r²SCAN run on PdAuAl in P-62m finished: theoretical E_gap with SO coupling = 0.00 eV
r2SCAN+U run on K2NaMoF6 in Fm-3m finished: E_VBM − E_VBM(opposite spin) = 3.21 eV, energy of the other spin channel's band edge above the conduction band minimum = 0.24 eV
r²SCAN run on SrPdPtAl5 in Imm2 finished: CIELAB lightness L* = 78, color coordinate a* = 2, yellowness (b*) = -3, colour coordinate C* (CIELAB) = 3
r²SCAN run on ScBe13 in Fm-3c finished: spectral reflectance R(λ) at 450 nm = 47 %, spectral reflectance R(λ) at 550 nm = 49 %, spectral reflectance R(λ) at 633 nm = 49 %, spectral reflectance R(λ) at 650 nm = 49 %
r²SCAN run on AgTaP2O6(P2O7) in P212121 finished: electron DOS effective mass = 9.1 mₑ, effective density of states in the conduction band at room temperature = 6.9e+20 cm^-3, splitting between the lowest and second-lowest conduction bands = 0.00 eV, hole mass = 33 mₑ, hole DOS effective mass = 13 mₑ, effective valence band density of states (300 K) = 1.2e+21 cm^-3
r²SCAN run on SrPtP2O7 in Imma finished: mean Bader charge on strontium atoms = 1.75 e, mean Bader charge on platinum atoms = 0.93 e, mean Bader charge on phosphorus atoms = 3.86 e, mean Bader charge on oxygen atoms = -1.49 e
r²SCAN run on Ca3Pt8As in R3m finished: absorption cross section per unit volume of a small sphere in water from 400 to 700 nm = 16 μm²/μm³, absorption cross section per unit volume of a small sphere in water from 700 to 1350 nm = 5.4 μm²/μm³
r²SCAN run on CrCo3Ni12 in P4/mmm finished: intraband plasma frequency = 4.21 eV, square root of the mean-square Fermi velocity = 2.66 ×10⁵ m/s, λ × ρ0 = 9.55 ×10⁻¹⁶ Ω m², ωp,min = 3.34 eV, plasma frequency along the direction where it is highest = 4.59 eV, product of bulk resistivity and mean free path (ρ0λ) along the optimal axis = 7.78 ×10⁻¹⁶ Ω m²